First-principles data

With HISS, we obtain for FeSc₂S₄ [I4₁/amd, tetragonal] a maximum site-projected spin moment of 3.518 μ_B. With TM, we obtain for H₄CoO₂Br₂ [C2/m, monoclinic] a maximum site-projected spin moment of 2.576 μ_B. Calculations on ScCrO4 [Cmcm] with HSE12s yield a maximum site-projected spin moment of 0.873 μ_B. With r2SCAN meta-GGA, we obtain for a lithium atom occupying a nickel lattice site (6-fold site) in Mo₃Ni₂O₈ [P6₃mc, hexagonal] (1 in 4) (remark: doubtful: the cells may differ in a second way, such as a distortion that only some of them made, so their differences needn't come from the stated change) a maximum site-projected spin moment of 1.687 μ_B. Calculations on an atomically thin sheet of TlMoOI₄ [C2, monoclinic] (1 layer) with TASK (remark: not the ground state) yield a maximum site-projected spin moment of 1.033 μ_B. Calculations on USbSe (100) [P4/nmm, tetragonal] (8.2 Å film) with GGA-PBEsol (remark: doubtful: differences from other cells or methods may come from unequal k-meshes, smearings or other settings) yield a maximum site-projected spin moment of 2.186 μ_B. Calculations on manganese gallate (010) [C2/m, monoclinic] (7.5 Å film) with r2SCAN+rVV10 (remark: not the ground state) yield a maximum site-projected spin moment of 4.368 μ_B. With r2SCAN meta-GGA, we obtain for an antimony atom occupying a selenium lattice site in a sheet of In₂S₂Se (11.1% Sb) a maximum site-projected spin moment of 0.314 μ_B.